[r²SCAN] Al [Fm-3m, cubic], B-O interstitial pair, supercell of 108 sites, d(B–O) = 5.19 Å, no host neighbors in common, CN(B–Al) = 6, CN(O–Al) = 4: excess relaxation volume of the pair over the two separated defects combined = -0.1 Å3, max. displacement of a matrix atom = 0.15 angstrom, q_Bader(B) = -3.64 e, minimum B-Al distance = 2.11 angstrom, q_Bader(O) = -1.86 e, minimum O-Al distance = 1.87 angstrom
[r²SCAN] CoSi2 [Fm-3m], free-standing 0.75 nm thick (110) film, 4 atomic layers, with 5 N atoms/nm² adsorbed in an ordered layer on the top face, 300 K, current along [001] (remark: not checked against measurements): conductance per unit width in the ballistic limit = 4.19 G₀/nm, ballistic Landauer conductance per cross-sectional area G/A = 0.432 ×10¹⁵ S/m², ballistic conductance per unit area normalised by its bulk value = 0.545, fraction of bulk conductivity at the same constant scattering time = 0.214, ballistic conductance normalised by that of the bare film for the same transport direction = 0.655
[GGA-PBEsol] W_6 cluster on monolayer MoTe2, most stable cluster geometry obtained, surface reaction not included (remark: the same calculation in r2SCAN+rVV10 missed its lab check; an atom lies within the surface; includes the cost of raising sunken adatoms to the surface; rests on an intact structure that is metastable against reacting with the surface): energy gain per atom on clustering of isolated adatoms (positive if clustering is favourable) = 0.38 eV, single-atom removal energy, referenced to an isolated adatom on the surface = 1.92 eV
[r2SCAN+rVV10] hydrogenated amorphous silicon carbide (SiC:H) with 42% H (modelled as Si40C44H60), reaction Si-H + HF → Si-F + H2 of one molecule with one Si-H bond, at one 1.49 Å bond picked as typical, with the attacked Si bonded to 2 H and 2 C, and the leaving H to 1 Si (remark: the glass is a bond-switching model): zero-point energy correction to the pre-reaction complex energy (relative to the free gas and the empty glass) = 0.06 eV, ΔE_ZPE at the TS (vs. free gas + empty glass) = -0.02 eV, ZPE correction to the reaction energy (relative to the free gas and the empty glass, by-product removed to the gas phase) = -0.14 eV
[optB88-vdW//r2SCAN+rVV10] bare W(110) surface, reaction Hf(MeCp)2Me(OMe) → C14H19HfO* + H* (by C-H scission; Hf(MeCp)2Me(OMe) = methoxo(methyl)bis(methylcyclopentadienyl)hafnium) at a full inhibitor layer of pyridine (bound by pyridine → C5H4N* + ½ H2; 4.7 per nm²), 1.48 nm² supercell (remark: not checked against measurements; a product has no bond to the surface, and might desorb; the inhibitors move aside, over an unknown barrier): ΔE_r for forming the adsorbed products from the non-interacting reactants = 0.28 eV
[transition-state theory on CCSD(T)//PBE0-D3(BJ)] gas-phase reaction SiMe3(NHSiMe3) + NH3 → SiMe3(NH2) + SiMe3(NH2) (remark: not checked against measurements; the barrier from the reactants' complex may be much higher): log10 of the rate per molecule in s⁻¹ at a co-reactant partial pressure of 100 Pa and 200 °C = -16.9, log10 of the rate per molecule in s⁻¹ at a co-reactant partial pressure of 100 Pa and 300 °C = -13.7, log10 of the rate per molecule in s⁻¹ at a co-reactant partial pressure of 100 Pa and 400 °C = -11.3
[HSE06 on r2SCAN geometries] amorphous oxide with a metal composition of In:Ga:Zn = 4:2:3, O atom (bonded to 1 In, 1 Ga and 1 Zn; 3.55 Å from the defect) at an O vacancy (charge 0; the missing O was bonded to 2 In and 1 Ga; nearest metals Ga at 1.4 Å, In at 1.8 Å, In at 2.3 Å, Zn at 2.7 Å and Zn at 3.4 Å) (remark: such values missed their lab check; a learned potential made the glass): oxygen-17 quadrupolar coupling C_Q = 6.10 MHz
[HSE] O-site vacancy in amorphous quaternary In–Ga–Zn–O, In:Ga:Zn = 5:1:6, N = 162 atoms, sample 5, E_F − E_CBM = 0, with respect to ½O2 (remark: a learned potential made the glass; not checked against measurements): site-minimum formation energy, charge +2 = 2.00 eV, site-minimum formation energy, charge 0 = 2.70 eV